Calculated properties

When the (010) face of MgPd<sub>2</sub> [Pnma, no. 62] (8.2-Å-thick slab) is calculated with HISS, the E<sub>vac</sub> − E<sub>F</sub> is 4.08 eV.
We ran WC on the (100) surface of VWMoGe6 [Fmm2] (7.0 Å film) and found that its E<sub>vac</sub> − E<sub>F</sub> is 4.33 eV.
We ran r2SCAN+D3(BJ) on the (110) face of Pd<sub>4</sub>Cu [I4/mmm, no. 139] (5.8-Å-thick slab) and found that its E<sub>vac</sub> − E<sub>F</sub> is 5.04 eV.
When the (100) face of IrAsTe [Pmn2<sub>1</sub>, no. 31] (9.8-Å-thick slab) is calculated with TM, the E<sub>vac</sub> − E<sub>F</sub> is 4.89 eV.
We ran HISS+SOC on the (100) face of HfAuAg [P4/nmm, no. 129] (8.6-Å-thick slab) and found that its E<sub>vac</sub> − E<sub>F</sub> is 3.66 eV.
When the (0001) face of Fe<sub>3</sub>Pt [R-3m, no. 166] (5.2-Å-thick slab) is calculated with PBEsol, the E<sub>vac</sub> − E<sub>F</sub> is 4.63 eV.
When the (110) surface of V4Ru3Co [P4/mmm] (8.4 Å film) is calculated with r2SCAN (remark: doubtful), the E<sub>vac</sub> − E<sub>F</sub> is 4.57 eV.
When the (110) surface of Mg4ScZn5 [P4/mmm] (9.2 Å film) is calculated with HSE06, the E<sub>vac</sub> − E<sub>F</sub> is 3.76 eV.
We ran HSE06 on the (001) face of Pd<sub>2</sub>AsSe [P2<sub>1</sub>/c, no. 14] (5.7-Å-thick slab) and found that its E<sub>vac</sub> − E<sub>F</sub> is 5.09 eV.
We ran optPBE-vdW on the (11-20) face of Hf<sub>3</sub>NbN<sub>4</sub> [R-3m, no. 166] (7.9-Å-thick slab) and found that its E<sub>vac</sub> − E<sub>F</sub> is 3.97 eV.
We ran PBEsol on the (100) surface of HfPtNiZn [I-4m2] (4.0 Å film) and found that its E<sub>vac</sub> − E<sub>F</sub> is 4.33 eV.
When the (11-20) face of NiAs-type cobalt monoantimonide [P6<sub>3</sub>/mmc, no. 194] (7.6-Å-thick slab) is calculated with r2SCAN+rVV10, the E<sub>vac</sub> − E<sub>F</sub> is 4.90 eV.
We ran HSE12s on a (11-20) film of Sc<sub>4</sub>Pt<sub>2</sub>CuZn (roughly 9 Å in thickness, a {110} face of the cubic parent, outermost copper substituted with gold) and found that its E<sub>vac</sub> − E<sub>F</sub> is 3.75 eV.
We ran HSE06 on the (100) face of Ba<sub>3</sub>Sr<sub>2</sub>Ca [Cmmm, no. 65] (9.9-Å-thick slab) and found that its E<sub>vac</sub> − E<sub>F</sub> is 2.40 eV.
When the (100) face of Ti<sub>2</sub>NbCN<sub>2</sub> [I4mm, no. 107] (6.1-Å-thick slab) is calculated with HSE06, the E<sub>vac</sub> − E<sub>F</sub> is 3.36 eV.
When the (10-10) face of Sc<sub>2</sub>ZnAl<sub>3</sub> [P6<sub>3</sub>/mmc, no. 194] (4.6-Å-thick slab) is calculated with SG4, the E<sub>vac</sub> − E<sub>F</sub> is 3.60 eV.